## NaOH (space group #57), -0.75% biaxial strain in the (010) plane
HSE06@PBE results
theoretical band gap: 5.29 eV

## BaSrHfSnO6 (space group #47), +1.6% uniaxial strain along [010]
r2SCAN+SOC results
theoretical band gap: 4.14 eV

## Cu2InGaO4 (space group #164), -2.4% uniaxial strain along [1-100]
HSE06 hybrid DFT results
theoretical band gap: 1.85 eV

## SnGe4Si7 (space group Cm), +2.25% uniaxial strain along [010]
HSE06@PBE results
theoretical band gap: 0.80 eV

## KBiHf2O6 (space group P4/mmm)
HSE06@PBE results
theoretical band gap: 3.66 eV

## InPS2Te2 (space group #5)
HSE06@PBE results
theoretical band gap: 0.95 eV

## Zn4ZrSb2As2 (space group #123), -1.5% biaxial strain in the (001) plane
DFT (PBEsol) results
theoretical band gap: 0.00 eV

## ZnSnS2 (space group P-6m2)
HSE06@PBE results
theoretical band gap: 1.28 eV

## PbGeSi10 (space group #8)
HSE06 hybrid DFT results
theoretical band gap: 0.48 eV

## Ga2AlP3 (space group #186)
DFT (PBEsol) results
theoretical band gap: 1.31 eV

## RbAu4In2 (space group #140)
DFT (PBE) results
theoretical band gap: 0.00 eV

## Hg2BrI (space group #107), +3% biaxial strain in the (110) plane
r2SCAN meta-GGA results
theoretical band gap: 2.16 eV